DFT results

Ba4AgAuO6 (Cmcm) by r2SCAN, of the electrons alone, at long wavelengths -> birefringence 0.065, refraction index 2.228
MgSrBaTeO6 (F-43m, cubic) by HSE06, of the electrons alone, at long wavelengths -> birefringence 0.000, refraction index 1.865
BiAuO2 (Cmcm) by r2SCAN, of the electrons alone, at long wavelengths -> birefringence 0.607, refraction index 2.593
Bi2WO6 (Aea2) by HSE06, of the electrons alone, at long wavelengths -> birefringence 0.056, refraction index 2.275
scheelite NbLaO4 by r2SCAN, of the electrons alone, at long wavelengths -> birefringence 0.049, refraction index 2.081 [measured: NbLaO4 (C2/c): refractive index 2.2 (at 589 nm, greatest principal value)]
Sc2Sn3O9 (P63/mcm) by r2SCAN, of the electrons alone, at long wavelengths -> birefringence 0.164, refraction index 2.046
ZnBa2O3 (C2/c, monoclinic) by r2SCAN, of the electrons alone, at long wavelengths -> birefringence 0.045, refraction index 2.004
thortveitite (Sc2Si2O7) by HSE06, of the electrons alone, at long wavelengths -> birefringence 0.062, refraction index 1.778 [measured: refractive index 1.754 (at 589 nm, least principal value)]
AlTlSiO4 (P2_1/c, monoclinic) by r2SCAN, of the electrons alone, at long wavelengths -> birefringence 0.031, refraction index 1.770 [measured: AlTlSiO4 (phase not stated): refractive index 1.755 (at 589 nm, least principal value)]
melilite-type BeCa2Si2O7 by r2SCAN, of the electrons alone, at long wavelengths -> birefringence 0.013, refraction index 1.689 [measured: refractive index 1.664 (gugiaite, at 589 nm, single value)]
SmCrO3 (Pnma) by HSE06, on the structure from r2SCAN, of the electrons alone, at long wavelengths -> birefringence 0.025, refraction index 2.172
La2O2(O2) (C2/m) by r2SCAN, of the electrons alone, at long wavelengths -> birefringence 0.062, refraction index 2.023
Zr3SnO8 (P-1) by r2SCAN, of the electrons alone, at long wavelengths -> birefringence 0.105, refraction index 2.171
ZrSrTeO6 (P312, trigonal) by r2SCAN, of the electrons alone, at long wavelengths -> birefringence 0.231, refraction index 1.845
Y2GeO5 (C2/c, monoclinic) by HSE06, of the electrons alone, at long wavelengths -> birefringence 0.020, refraction index 1.773 [measured: Y2GeO5 (phase not stated): refractive index 1.848]
V2Tl4O7 (P-3m1, trigonal) by HSE06, of the electrons alone, at long wavelengths -> birefringence 0.148, refraction index 2.129